Relaxed structures from a DFT study of the reaction (CH3)3CNH2* → CH3C(CH2)(CH3)NH2* + H* on Mo(110) precovered with 8.0 Cl per nm²

They can include metastable forms and reference structures, such as a clean host or a free molecule. Learned potentials proposed many of the starting structures, and made any amorphous part.

A slab (Cl9Mo64), relaxed in rev-vdW-DF2 with the first 32 atoms held:
73
Lattice="10.9074 0 0 -3.6358 10.2836 0 0 0 25" pbc="T T F"
Mo 0 0 6
Mo 2.727 0 6
Mo 5.454 0 6
Mo 8.181 0 6
Mo -0.909 2.571 6
Mo 1.818 2.571 6
Mo 4.545 2.571 6
Mo 7.272 2.571 6
Mo -1.818 5.142 6
Mo 0.909 5.142 6
Mo 3.636 5.142 6
Mo 6.363 5.142 6
Mo -2.727 7.713 6
Mo 0 7.713 6
Mo 2.727 7.713 6
Mo 5.454 7.713 6
Mo 0.909 1.285 8.226
Mo 3.636 1.285 8.226
Mo 6.363 1.285 8.226
Mo 9.089 1.285 8.226
Mo 0 3.856 8.226
Mo 2.727 3.856 8.226
Mo 5.454 3.856 8.226
Mo 8.181 3.856 8.226
Mo -0.909 6.427 8.226
Mo 1.818 6.427 8.226
Mo 4.545 6.427 8.226
Mo 7.272 6.427 8.226
Mo -1.818 8.998 8.226
Mo 0.909 8.998 8.226
Mo 3.636 8.998 8.226
Mo 6.363 8.998 8.226
Mo 8.18 0 10.447
Mo 1.804 2.578 10.443
Mo -1.807 5.131 10.443
Mo 3.625 5.153 10.443
Mo 0.014 7.706 10.443
Mo 2.727 0 10.462
Mo 5.455 0.005 10.457
Mo -0.896 2.59 10.459
Mo 4.569 2.554 10.48
Mo 7.268 2.568 10.457
Mo 0.909 5.142 10.547
Mo 6.363 5.142 10.461
Mo 2.713 7.694 10.459
Mo 5.457 7.716 10.457
Mo 8.156 7.73 10.481
Mo 7.27 10.279 10.457
Mo 9.064 1.249 12.529
Mo 3.604 1.323 12.538
Mo 5.408 3.874 12.538
Mo 7.318 6.409 12.539
Mo -1.786 8.961 12.539
Mo 3.661 9.035 12.528
Mo 0.876 1.264 12.666
Mo -0.035 3.805 12.656
Mo 2.791 3.811 12.685
Mo 8.171 3.818 12.665
Mo -0.973 6.473 12.684
Mo 1.854 6.477 12.656
Mo 4.554 6.465 12.666
Mo 0.942 9.02 12.665
Mo 6.42 1.245 12.924
Mo 6.305 9.039 12.919
Cl 8.173 0.005 14.607
Cl 4.636 0.465 14.605
Cl 1.294 2.886 14.588
Cl 6.56 3.187 14.605
Cl -1.345 4.751 14.586
Cl 3.164 5.532 14.588
Cl 6.164 7.099 14.605
Cl 0.525 7.397 14.587
Cl -2.82 9.818 14.606
